{"formula": "Eu3S4", "sg": "I-43d", "xc": "optB86b-vdW", "formation energy [eV per atom]": -2.1}
{"formula": "CeCu2Si2", "sg": "I4/mmm", "xc": "PBE", "formation energy [eV per atom]": -0.6}